cubic MgTe [Fm$\bar{3}$m, no. 225] (relaxed from the rocksalt structure) was studied in r²SCAN+D3(BJ)-ATM, where its K$_{0}$ equals 52 GPa.

Within PW91, orthorhombic Pb$_{2}$SbNbO$_{6}$ [Amm2, no. 38] (remark: doubtful: it relaxed to a cell whose proportions differ from the given one's by over 8%) is found to have a calculated direct band gap of 0.948 eV.

monoclinic NaLaScNbO$_{6}$ [C2/m, no. 12] (uniaxial [100] strain of +1%) was studied in DFT (r2SCAN), where its strain energy equals 0.875 meV per atom and its σ$_{uniaxial}$ (tensile > 0) equals 2.376 GPa.

orthorhombic CoB [Pnma, no. 62] (uniaxial [100] strain of -2.4%) was studied in DFT (LDA), where its strain energy equals 4.544 meV per atom and its σ$_{uniaxial}$ (tensile > 0) equals -8.410 GPa.

Within LDA (VWN), hexagonal TaTe$_{2}$ [P6$_{3}$/mmc, no. 194] is found to have a N(E) within ~0.2 eV of E$_{F}$ of 0.771 states/eV per atom.

Within vdW-DF-cx, rhombohedral La$_{2}$FeAlO$_{6}$ [R$\bar{3}$, no. 148] (+1.5% (0001) biaxial strain) is found to have a largest on-site spin moment of 3.835 μ_B.

rhombohedral Y$_{3}$Sc$_{4}$N$_{7}$ [R3m, no. 160] was studied in DFT (r2SCAN), where its formation energy per atom equals -2.04 eV per atom.

cubic ordered Ge$_{0.5}$Si$_{0.5}$O$_{2}$ [F$\bar{4}$3m, no. 216] was studied in DFT (r2SCAN) (remark: doubtful: it includes the strain energy of another functional's geometry), where its formation energy per atom equals -2.31 eV per atom.